First-principles data

When a single adatom of Ru on Cu(100) with one quarter of its top-layer sites taken by Pt is calculated with transition-state theory on r2SCAN+rVV10 (remark: not checked against measurements; the adatom is metastable, as it's lower once it enters or rearranges the surface; a lower route may have been missed; the added element's arrangement is assumed; the prefactor is assumed, and may be tenfold off), the adatom-surface atom exchange rate per path at 25 °C is 0.0028 s⁻¹, the adatom-surface atom exchange rate per path at 100 °C is 3.1 s⁻¹, the adatom-surface atom exchange rate per path at 250 °C is 9000 s⁻¹ and the adatom-surface atom exchange rate per path at 400 °C is 760000 s⁻¹.